Calculated properties

Formula  Functional  Remark  Formation enthalpy [eV atom⁻¹]
tetragonal YPO₄  DFT-PBE  doubtful: it includes the strain energy of another functional's geometry  -3.0